Calculations on one F atom replacing one O atom in a-InGaZnO₄ at a reduced density of 4.75 g/cm³ (site-averaged) with DFT-HSE06 (remark: a learned potential made the glass; not checked against measurements; the sites that gave a value needn't be typical) yield a reaction energy of filling the O vacancy (negative if favourable) (from ½F2, charge +2 when empty and +1 when filled, Fermi level at the conduction band minimum) of -4.97 eV.